Simulation summary

DFT (PBEsol) predicts that Y<sub>2</sub>PtCd (Fm-3m, cubic) has a DOS near E<sub>F</sub> (about ±0.2 eV) of 0.551 states/eV per atom, a Fermi velocity averaged over the Fermi surface of 4.707 10⁵ m/s, a modulus of rigidity (Hill average) of 29.75 GPa, a modulus of elasticity (Hill average) of 80.54 GPa, a single-crystal elastic constant C11 of 128.4 GPa and a single-crystal elastic constant C12 of 73.38 GPa.